crystal; symmetry; case; theory; surface energy per unit area [J/m2]
(001)-oriented TlNbSe₃ surface; Pnma; a different cut; r2SCAN+rVV10; 0.37
(100)-oriented Sn₃SeS₂ surface; Pnma; -; r2SCAN+rVV10; 0.27
(112̄0)-oriented OsIr₃Al₄ surface; R3̄m; -; r2SCAN; 2.52
(110)-oriented Rb₂TiMo₃O₁₂ surface; C2; -; r2SCAN; 0.24
C40 TaSi2; P6422; (21-31) surface; r2SCAN; 2.28
(001)-oriented Na₃YBr₆ surface; P2₁/c; -; r2SCAN; 0.19
(001)-oriented YTaPt₂Sn₂ surface; I4̄2d; -; r2SCAN; 1.80
(112̄0)-oriented Li₅BaYHgSb₄ surface; P3m1; -; r2SCAN; 0.60
(100)-oriented Be₂SnGeP₄ surface; I4̄; -; r2SCAN; 1.13
(112̄0)-oriented Al₂TeO₆ surface; P3̄1m; -; r2SCAN; 1.65
(011̄2)-oriented ScRh(BO₃)₂ surface; R3̄; -; r2SCAN; 1.44
(110)-oriented TlAuS surface; Cmcm; -; r2SCAN; 0.16